Relaxed structures from a DFT study of these cases:
- an O vacancy with added N near the interface of amorphous HfO2 on monolayer MoS2
- an O vacancy near the interface of amorphous HfO2 on monolayer MoS2

They can include metastable forms and reference structures, such as a clean host or a free molecule. Learned potentials proposed many of the starting structures, and made any amorphous part.

A periodic cell (H8Hf46Mo16NO95S32, charge -1), relaxed in HSE06+D3(BJ):
198
Lattice="12.6898 0 0 0 10.9897 0 0 0 19.6023" pbc="T T T"
S 7.651 1.35 1.544
S 7.655 6.842 1.539
S 10.855 6.827 1.528
S 12.455 9.598 1.532
S 1.334 1.349 1.575
S 4.475 1.353 1.58
S 10.855 1.355 1.573
S 2.902 4.081 1.601
S 6.062 4.089 1.561
S 9.268 4.083 1.554
S 12.448 4.079 1.568
S 1.338 6.836 1.559
S 4.472 6.857 1.59
S 2.921 9.608 1.57
S 6.066 9.599 1.576
S 9.258 9.608 1.558
Mo 2.9 0.44 3.129
Mo 6.074 0.438 3.103
Mo 9.243 0.442 3.083
Mo 12.44 0.422 3.094
Mo 1.324 3.163 3.136
Mo 4.495 3.176 3.125
Mo 7.665 3.183 3.079
Mo 10.85 3.187 3.107
Mo 2.909 5.923 3.117
Mo 6.081 5.929 3.09
Mo 9.252 5.929 3.066
Mo 12.437 5.924 3.086
Mo 1.333 8.67 3.086
Mo 4.495 8.683 3.117
Mo 7.659 8.67 3.079
Mo 10.863 8.666 3.053
S 10.824 1.337 4.626
S 7.66 1.36 4.628
S 6.098 4.104 4.63
S 9.248 4.11 4.62
S 12.424 4.114 4.644
S 1.323 6.844 4.638
S 4.508 6.842 4.642
S 7.675 6.846 4.613
S 10.833 6.844 4.595
S 6.093 9.592 4.646
S 9.266 9.565 4.572
S 12.437 9.565 4.602
S 1.312 1.331 4.672
S 4.492 1.346 4.666
S 2.918 4.092 4.673
S 2.9 9.583 4.651
H 9.041 10.1 6.672
N 2.51 1.961 7.043
H 11.271 7.357 7.018
H 9.008 3.395 7.146
O 12.055 2.529 7.224
O 11.891 10.608 7.28
O 9.144 10.782 7.339
H 6.313 5.425 7.434
O 12.147 7.444 7.401
Hf 10.746 1.159 7.527
O 6.726 6.297 7.534
O 1.559 4.757 7.612
O 3.617 6.595 7.553
O 5.362 3.88 7.746
O 4.32 9.728 7.807
O 8.926 2.808 7.91
O 1.906 9.687 7.94
Hf 1.108 2.767 8.146
Hf 3.082 0.469 8.224
O 5.197 1.06 8.217
Hf 3.591 4.692 8.177
O 11.052 4.921 8.406
Hf 12.677 9.24 8.415
O 7.549 8.981 8.478
Hf 6.582 2.579 8.631
Hf 0.118 5.771 8.608
Hf 3.27 8.151 8.642
Hf 5.962 10.213 8.834
O 1.302 7.462 9.093
O 7.501 0.67 9.247
Hf 7.185 7.051 9.248
O 1.046 1.106 9.257
O 10.464 0.721 9.433
O 9.101 6.417 9.415
O 10.684 8.839 9.403
Hf 9.093 10.066 9.397
O 2.993 3.2 9.496
O 7.459 4.394 9.554
Hf 9.585 4.389 9.634
O 5.271 8.022 9.58
O 0.738 4.27 10.054
O 3.622 5.591 10.056
O 3.152 0.143 10.287
O 12.147 6.545 10.439
O 0.45 9.669 10.356
O 5.944 2.539 10.5
O 11.135 3.218 10.601
O 3.058 8.246 10.803
O 8.438 8.553 10.842
O 5.792 10.568 10.769
Hf 10.194 7.361 10.923
O 8.569 2.659 10.995
Hf 1.177 0.509 11.14
O 6.512 6.235 11.072
Hf 0.884 7.885 11.197
Hf 10.321 1.579 11.303
Hf 2.688 4.054 11.271
Hf 4.597 6.854 11.334
O 8.878 10.94 11.306
Hf 7.101 1.074 11.399
O 10.218 5.349 11.397
Hf 6.794 4.177 11.528
Hf 12.157 4.718 11.659
Hf 4.016 10.143 11.8
O 1.449 5.623 11.963
O 1.749 2.309 12.058
O 11.624 8.255 12.119
O 12.042 0.764 12.181
O 4.825 4.451 12.177
O 5.238 8.566 12.443
O 2.079 10.274 12.488
Hf 8.262 9.33 12.748
O 4.535 0.57 13.026
O 6.823 2.466 13.003
O 8.143 4.709 13.024
O 9.263 7.428 12.989
O 1.482 7.941 13.067
O 3.744 6.598 13.231
O 7.144 10.919 13.167
O 9.81 1.729 13.28
O 12.311 3.624 13.365
O 9.955 9.861 13.511
O 2.72 4.091 13.579
O 12.172 6.188 13.682
Hf 1.755 6.122 14.006
Hf 11.046 7.989 14.042
Hf 11.187 0.391 14.115
Hf 1.321 2.633 14.108
Hf 8.528 3.053 14.25
O 6.007 6.019 14.208
Hf 5.054 7.839 14.321
Hf 5.869 0.926 14.399
Hf 4.578 4.556 14.355
Hf 8.051 6.32 14.389
O 7.202 8.363 14.393
Hf 1.6 9.502 14.379
O 12.251 9.631 14.532
O 1.705 0.58 14.656
O 3.545 9.124 14.843
O 4.771 2.578 15.051
O 9.997 6.23 15.141
Hf 11.556 4.822 15.191
O 12.447 1.794 15.322
O 0.919 4.589 15.315
O 10.18 3.311 15.434
O 1.331 7.577 15.398
O 7.516 1.831 15.497
O 7.833 4.573 15.501
O 3.363 5.776 15.506
O 5.709 10.318 15.618
O 10.191 0.572 15.792
O 9.955 8.752 15.875
O 2.27 2.64 16.073
O 5.234 7.844 16.366
O 11.983 6.543 16.48
O 7.841 6.981 16.476
O 5.287 4.54 16.581
Hf 7.063 8.946 16.579
Hf 1.295 0.762 16.696
O 1.645 9.717 16.651
Hf 3.882 9.541 16.841
Hf 11.233 2.111 17.013
Hf 4.244 2.528 17.031
Hf 10.171 7.16 17.115
O 8.078 10.568 17.144
O 11.834 4.091 17.155
O 3.352 0.577 17.25
Hf 1.229 4.018 17.274
Hf 7.194 5.105 17.308
Hf 0.824 7.756 17.262
Hf 10.268 10.227 17.333
O 12.076 0.168 17.396
Hf 3.795 6.006 17.443
Hf 7.75 1.597 17.459
O 3.054 7.941 17.799
O 5.801 1.61 17.85
O 1.629 5.947 17.867
O 11.615 8.51 17.931
O 0.57 2.243 17.989
O 3.249 4.019 18.037
O 7.817 3.471 18.122
O 5.637 9.535 18.122
O 9.744 1.315 18.164
O 9.163 5.697 18.221
O 8.975 8.566 18.254
H 5.811 10.429 18.445
O 5.664 6.096 18.516
H 9.532 4.909 18.627
H 5.826 6.844 19.093
H 8.874 8.468 19.202

A periodic cell (H8Hf46Mo16NO95S32, charge +4, net moment 1 μB), relaxed in HSE06+D3(BJ):
198
Lattice="12.6898 0 0 0 10.9897 0 0 0 19.6023" pbc="T T T"
S 7.619 1.382 1.53
S 9.231 4.114 1.539
S 7.627 6.873 1.529
S 10.823 6.86 1.518
S 9.23 9.633 1.542
S 12.424 9.633 1.52
S 1.3 1.379 1.566
S 4.457 1.384 1.567
S 10.825 1.384 1.554
S 2.877 4.119 1.597
S 6.035 4.122 1.551
S 12.414 4.112 1.551
S 1.31 6.863 1.552
S 4.447 6.879 1.581
S 2.896 9.627 1.552
S 6.044 9.628 1.568
Mo 10.836 8.702 3.039
Mo 2.877 0.46 3.098
Mo 6.049 0.465 3.093
Mo 9.213 0.469 3.055
Mo 12.404 0.454 3.086
Mo 1.29 3.201 3.114
Mo 4.468 3.209 3.11
Mo 7.635 3.214 3.065
Mo 10.813 3.217 3.084
Mo 2.88 5.955 3.112
Mo 6.054 5.958 3.081
Mo 9.218 5.959 3.051
Mo 12.403 5.952 3.069
Mo 1.302 8.7 3.07
Mo 4.469 8.708 3.101
Mo 7.636 8.701 3.067
S 1.285 1.363 4.638
S 4.462 1.372 4.633
S 7.641 1.389 4.604
S 10.78 1.366 4.592
S 6.071 4.13 4.616
S 9.218 4.139 4.602
S 12.387 4.136 4.621
S 1.287 6.874 4.615
S 4.483 6.873 4.627
S 7.65 6.877 4.594
S 10.799 6.87 4.57
S 2.877 9.611 4.62
S 6.071 9.62 4.629
S 9.245 9.605 4.56
S 12.41 9.605 4.576
S 2.883 4.123 4.658
H 11.351 7.914 6.653
H 8.717 9.941 6.753
H 8.816 3.476 7.109
O 12.15 7.82 7.179
O 11.599 10.614 7.208
O 11.564 2.497 7.293
H 6.191 5.477 7.267
Hf 10.324 1.064 7.434
O 6.816 6.197 7.421
O 8.631 10.657 7.396
O 3.312 6.527 7.536
O 5.258 1.167 7.917
O 8.701 2.869 7.854
O 5.13 3.955 7.85
O 1.954 9.923 7.866
O 1.19 4.749 7.976
O 4.452 9.719 7.957
N 1.617 1.894 8.162
Hf 3.35 4.705 8.231
Hf 3.297 0.49 8.253
Hf 12.639 6.243 8.393
Hf 0.047 9.529 8.389
O 11.23 4.855 8.524
Hf 6.277 10.409 8.485
Hf 6.537 2.748 8.637
Hf 3.299 8.16 8.618
O 2.8 2.533 8.653
O 7.52 8.803 8.675
Hf 12.648 3.216 8.755
O 1.227 7.724 8.995
Hf 7.117 6.813 9.238
O 7.442 0.878 9.288
O 0.824 1.356 9.283
O 10.335 0.636 9.361
O 10.766 8.762 9.442
O 9.15 6.365 9.462
O 5.106 7.443 9.456
Hf 9.141 9.877 9.508
O 7.393 4.507 9.578
Hf 9.543 4.37 9.723
O 3.54 5.184 10.138
O 3.102 0.182 10.17
O 11.221 3.087 10.361
O 12.294 6.481 10.388
O 0.484 9.809 10.361
O 5.751 10.424 10.417
O 5.882 2.59 10.502
O 0.956 3.82 10.543
O 3.065 8.206 10.714
O 8.656 2.823 10.946
Hf 10.248 7.276 11.013
O 8.583 8.503 10.961
O 6.518 6.208 11.207
Hf 0.882 7.979 11.194
Hf 1.198 0.565 11.26
Hf 10.224 1.542 11.265
Hf 4.585 6.723 11.345
O 8.787 10.954 11.274
Hf 6.849 0.964 11.387
O 10.335 5.245 11.418
Hf 6.803 4.154 11.626
Hf 2.73 3.992 11.663
Hf 4.093 10.101 11.657
Hf 12.293 4.717 11.818
O 12.055 0.815 12.117
O 1.538 5.616 12.065
O 11.701 8.215 12.107
O 2.04 2.146 12.283
O 4.842 4.434 12.295
O 5.198 8.518 12.351
O 2.196 10.308 12.456
O 4.909 0.621 12.618
Hf 8.353 9.324 12.82
O 6.898 2.445 12.97
O 1.522 7.965 13.049
O 8.19 4.708 13.053
O 9.385 7.392 13.052
O 9.839 1.738 13.235
O 7.203 10.878 13.18
O 3.772 6.585 13.307
O 12.424 3.527 13.386
O 10.064 9.865 13.493
O 2.752 4.11 13.718
O 12.211 6.118 13.67
Hf 11.228 0.438 14.126
Hf 1.8 6.158 14.1
Hf 11.136 7.992 14.1
Hf 1.41 2.574 14.271
Hf 8.573 3.046 14.265
O 6.049 6.03 14.28
Hf 5.114 7.87 14.31
Hf 5.928 0.933 14.395
Hf 8.109 6.31 14.431
O 7.254 8.35 14.381
Hf 1.659 9.508 14.404
Hf 4.64 4.592 14.519
O 12.321 9.687 14.485
O 1.818 0.556 14.73
O 3.59 9.119 14.849
O 4.761 2.517 15.065
O 10.051 6.197 15.192
Hf 11.592 4.797 15.263
O 12.514 1.744 15.383
O 10.237 3.267 15.435
O 0.95 4.573 15.393
O 1.292 7.613 15.405
O 7.52 1.804 15.468
O 7.868 4.551 15.522
O 3.366 5.783 15.604
O 5.734 10.325 15.57
O 10.239 0.563 15.796
O 10.074 8.724 15.865
O 2.299 2.613 16.177
O 5.274 7.864 16.356
O 12.03 6.514 16.516
O 7.89 6.98 16.49
O 5.311 4.5 16.606
Hf 7.088 8.939 16.592
O 1.68 9.685 16.684
Hf 1.329 0.719 16.791
Hf 3.912 9.51 16.869
Hf 11.268 2.079 17.066
Hf 4.278 2.473 17.09
Hf 10.214 7.136 17.146
O 8.128 10.556 17.084
O 11.846 4.063 17.214
O 3.384 0.544 17.328
Hf 7.245 5.092 17.335
Hf 0.846 7.74 17.318
Hf 10.301 10.207 17.341
O 12.103 0.135 17.447
Hf 1.246 4.002 17.363
Hf 7.787 1.573 17.453
Hf 3.809 5.974 17.534
O 3.091 7.915 17.836
O 5.853 1.56 17.884
O 1.649 5.93 17.952
O 11.658 8.473 17.983
O 0.582 2.215 18.06
O 7.856 3.444 18.122
O 3.288 3.986 18.103
O 5.679 9.568 18.115
O 9.764 1.27 18.185
O 9.006 8.571 18.243
O 9.19 5.683 18.251
H 5.828 10.485 18.392
O 5.712 6.096 18.532
H 9.571 4.888 18.631
H 5.897 6.88 19.051
H 8.904 8.46 19.19

A periodic cell (H8Hf46Mo16NO95S32, net moment 1 μB), relaxed in HSE06+D3(BJ):
198
Lattice="12.6898 0 0 0 10.9897 0 0 0 19.6023" pbc="T T T"
S 7.992 1.51 1.638
S 9.647 4.21 1.641
S 7.998 6.994 1.622
S 11.234 6.975 1.615
S 9.622 9.755 1.618
S 4.824 1.534 1.749
S 0.149 4.213 1.73
S 6.411 4.255 1.684
S 1.707 7.012 1.703
S 4.826 7.04 1.729
S 0.146 9.836 1.724
S 3.269 9.809 1.746
S 6.403 9.784 1.681
S 11.291 1.464 1.754
S 1.748 1.551 1.802
S 3.266 4.26 1.779
Mo 9.608 6.074 3.135
Mo 11.198 8.813 3.147
Mo 6.443 0.613 3.233
Mo 9.563 0.576 3.171
Mo 8.033 3.343 3.177
Mo 11.206 3.337 3.234
Mo 0.105 6.081 3.21
Mo 6.446 6.099 3.207
Mo 1.692 8.838 3.244
Mo 8.018 8.83 3.155
Mo 3.29 0.631 3.348
Mo 4.876 3.361 3.282
Mo 3.276 6.11 3.278
Mo 4.86 8.861 3.253
Mo 0.226 0.644 3.36
Mo 1.715 3.351 3.356
S 9.622 9.703 4.648
S 8.038 1.531 4.734
S 9.601 4.277 4.718
S 8.053 7.01 4.7
S 11.155 6.989 4.659
S 4.92 1.535 4.827
S 11.123 1.484 4.756
S 0.05 4.29 4.789
S 6.5 4.283 4.754
S 1.66 7.011 4.783
S 4.894 7.025 4.777
S 0.083 9.695 4.754
S 3.269 9.727 4.806
S 6.479 9.753 4.756
S 3.321 4.305 4.851
S 1.797 1.574 5.04
N 2.055 1.709 6.61
H 8.94 10.09 6.661
H 11.142 7.376 6.95
H 8.874 3.391 7.106
O 11.735 10.678 7.272
O 8.983 10.765 7.343
H 6.223 5.405 7.394
O 12.002 7.48 7.366
Hf 10.543 1.2 7.509
O 11.842 2.632 7.451
O 1.472 4.725 7.536
O 6.594 6.288 7.533
O 3.5 6.639 7.538
O 5.218 3.866 7.712
O 4.158 9.771 7.803
O 8.806 2.813 7.88
O 1.767 9.716 7.891
Hf 3.494 4.753 8.139
Hf 2.948 0.442 8.188
O 4.991 1.076 8.181
Hf 0.895 2.855 8.257
O 10.875 5.029 8.33
Hf 12.509 9.267 8.334
Hf 12.666 5.8 8.528
O 7.403 8.976 8.469
Hf 6.447 2.58 8.615
Hf 3.111 8.189 8.606
Hf 5.835 10.227 8.8
O 1.162 7.476 9.025
O 7.335 0.674 9.201
O 1.018 1.09 9.162
Hf 7.05 7.056 9.235
O 2.848 3.11 9.318
O 10.303 0.698 9.407
O 8.942 6.396 9.415
O 10.56 8.812 9.362
Hf 8.967 10.032 9.375
O 7.341 4.334 9.526
O 5.128 8.031 9.54
Hf 9.472 4.385 9.567
O 0.457 4.18 9.826
O 3.548 5.477 10.05
O 3.037 0.058 10.198
O 0.293 9.685 10.272
O 12.082 6.498 10.41
O 5.796 2.509 10.477
O 10.968 3.17 10.544
O 2.911 8.208 10.733
O 5.661 10.537 10.732
O 8.32 8.51 10.819
Hf 10.082 7.317 10.897
O 8.409 2.61 11.002
O 6.353 6.185 11.034
Hf 1.044 0.469 11.087
Hf 0.734 7.921 11.124
Hf 10.17 1.541 11.285
Hf 2.791 3.914 11.317
O 10.134 5.313 11.338
Hf 4.459 6.872 11.265
O 8.73 10.904 11.272
Hf 6.96 1.042 11.391
Hf 6.705 4.129 11.511
Hf 12.069 4.633 11.589
Hf 3.908 10.119 11.78
O 1.406 5.349 11.884
O 1.686 2.243 11.973
O 11.931 0.73 12.118
O 11.514 8.228 12.072
O 4.719 4.274 12.167
O 5.092 8.535 12.407
O 1.928 10.198 12.394
Hf 8.149 9.274 12.728
O 9.161 7.367 12.949
O 4.419 0.547 12.985
O 6.701 2.412 12.999
O 8.057 4.648 12.994
O 1.385 7.829 12.969
O 3.638 6.512 13.134
O 7.012 10.852 13.137
O 9.692 1.656 13.261
O 12.206 3.524 13.288
O 9.847 9.795 13.475
O 2.669 3.96 13.567
O 12.075 6.096 13.579
Hf 1.666 6.016 13.924
Hf 10.942 7.909 14.012
Hf 11.079 0.324 14.084
Hf 1.216 2.547 14.064
O 5.903 5.925 14.142
Hf 8.415 2.988 14.239
Hf 4.934 7.736 14.276
O 7.073 8.283 14.345
Hf 1.493 9.403 14.314
Hf 5.765 0.851 14.397
Hf 4.507 4.448 14.382
Hf 7.944 6.254 14.362
O 12.15 9.552 14.473
O 1.589 0.492 14.586
O 3.448 9.063 14.769
O 4.671 2.475 15.068
Hf 11.455 4.744 15.12
O 9.891 6.148 15.087
O 0.821 4.501 15.241
O 12.34 1.722 15.277
O 1.246 7.486 15.305
O 10.076 3.241 15.393
O 3.275 5.717 15.437
O 7.41 1.746 15.479
O 7.709 4.508 15.474
O 5.593 10.252 15.613
O 10.091 0.492 15.757
O 9.863 8.671 15.837
O 2.155 2.548 16.025
O 5.114 7.76 16.308
O 11.884 6.489 16.365
O 7.737 6.918 16.449
O 5.177 4.481 16.533
Hf 1.18 0.678 16.64
Hf 6.938 8.868 16.566
O 1.543 9.631 16.563
Hf 3.772 9.461 16.792
Hf 11.129 2.039 16.98
Hf 4.125 2.419 17.037
O 11.733 4.031 17.09
Hf 10.084 7.085 17.076
O 7.974 10.474 17.113
O 3.234 0.49 17.221
Hf 1.119 3.934 17.221
Hf 0.728 7.677 17.184
O 11.98 0.083 17.34
Hf 7.093 5.037 17.299
Hf 10.173 10.149 17.316
Hf 7.647 1.51 17.448
Hf 3.682 5.926 17.401
O 2.938 7.862 17.737
O 5.699 1.54 17.844
O 1.517 5.868 17.794
O 0.45 2.164 17.934
O 11.545 8.417 17.875
O 3.13 3.938 17.994
O 9.651 1.222 18.131
O 7.73 3.393 18.071
O 5.518 9.401 18.107
O 9.059 5.635 18.191
O 8.931 8.501 18.261
O 5.527 5.989 18.499
H 5.7 10.251 18.524
H 9.43 4.872 18.641
H 5.637 6.631 19.206
H 8.849 8.33 19.201
